Simulation summary

[PBEsol ΔSCF on r2SCAN+rVV10 geometries] fluorinated m-HfO2(001) with 7.6 bridging F/nm², surface Hf atom (bonded to 4 O and 2 F, and to C of the adsorbate; 1.0 Å below the adsorbate-free surface's top heavy atom) beside intact adsorbed Ru(EtCp)2, coverage = 0.95/nm2 (remark: its lab check passed, but had no case like this; one of several forms of this termination; the surface is metastable, as it has a lower form; its calibration, in a metal, may not carry over; less sure, as electrons probably drifted into a level that the hole pulls down; less sure for a transition metal in a compound): Hf 4f7/2 core-level binding energy (CLBE, from the surface's pre-adsorption vacuum level, aligned to one measured peak) = 22.16 eV